* Ru(C6H6)(chd) adsorbed on Ru(10-11), chd: 1,3-cyclohexadiene: r2SCAN+rVV10//rev-vdW-DF2 (remark: the same calculation in rev-vdW-DF2 missed its lab check on binding energies) harmonic Gibbs free energy of adsorption at 10 Pa and 200 °C -0.97 eV, harmonic Gibbs free energy of adsorption at 10 Pa and 300 °C -0.68 eV, harmonic Gibbs free energy of adsorption at 10 Pa and 400 °C -0.40 eV
* AlCl2F adsorbed on Al/Ni-terminated NiAl(110): optB88-vdW//rev-vdW-DF2 (remark: the same calculation in rev-vdW-DF2 missed its lab check on binding energies) harmonic Gibbs free energy of adsorption at 10 Pa and 200 °C -0.53 eV, harmonic Gibbs free energy of adsorption at 10 Pa and 300 °C -0.27 eV, harmonic Gibbs free energy of adsorption at 10 Pa and 400 °C -0.01 eV
* AlBr adsorbate on Mo(110): optB88-vdW//rev-vdW-DF2 (remark: the same calculation in rev-vdW-DF2 missed its lab check on binding energies; some starts fell apart, so it may be short-lived) harmonic Gibbs free energy of adsorption at 10 Pa and 200 °C -1.50 eV, harmonic Gibbs free energy of adsorption at 10 Pa and 300 °C -1.26 eV, harmonic Gibbs free energy of adsorption at 10 Pa and 400 °C -1.03 eV
* CH3NCH2 on the γ-TiAl(110) surface terminated by Al: r2SCAN+rVV10//rev-vdW-DF2 (remark: the same calculation in rev-vdW-DF2 missed its lab check on binding energies; the slab's lower magnetic state isn't used) harmonic Gibbs free energy of adsorption at 10 Pa and 200 °C -0.29 eV, harmonic Gibbs free energy of adsorption at 10 Pa and 300 °C -0.01 eV, harmonic Gibbs free energy of adsorption at 10 Pa and 400 °C 0.27 eV
* adsorbed RuO3 on Al-terminated RuAl(100): r2SCAN+rVV10//rev-vdW-DF2 (remark: the same calculation in rev-vdW-DF2 missed its lab check on binding energies) harmonic Gibbs free energy of adsorption at 10 Pa and 200 °C -5.44 eV, harmonic Gibbs free energy of adsorption at 10 Pa and 300 °C -5.14 eV, harmonic Gibbs free energy of adsorption at 10 Pa and 400 °C -4.85 eV
* Hhfac adsorbed on Rh(211), Hhfac: hexafluoroacetylacetone (enol): optB88-vdW//rev-vdW-DF2 (remark: the same calculation in rev-vdW-DF2 missed its lab check on binding energies) harmonic Gibbs free energy of adsorption at 10 Pa and 200 °C -0.78 eV, harmonic Gibbs free energy of adsorption at 10 Pa and 300 °C -0.47 eV, harmonic Gibbs free energy of adsorption at 10 Pa and 400 °C -0.18 eV
* adsorbed TaCl4 on Si-terminated TaSi2(10-12): rev-vdW-DF2 (remark: this method missed its lab check on binding energies; some starts fell apart, so it may be short-lived) harmonic Gibbs free energy of adsorption at 10 Pa and 200 °C -1.12 eV, harmonic Gibbs free energy of adsorption at 10 Pa and 300 °C -0.83 eV, harmonic Gibbs free energy of adsorption at 10 Pa and 400 °C -0.54 eV
* SiI3N(C(CH3)(NCH3))(CH3) fragment on Co–Si-terminated CoSi (100): optB88-vdW//rev-vdW-DF2 (remark: the same calculation in rev-vdW-DF2 missed its lab check on binding energies; a lower, chelated state may have been missed; some starts fell apart, so it may be short-lived) harmonic Gibbs free energy of adsorption at 10 Pa and 200 °C -0.31 eV, harmonic Gibbs free energy of adsorption at 10 Pa and 300 °C 0.05 eV, harmonic Gibbs free energy of adsorption at 10 Pa and 400 °C 0.40 eV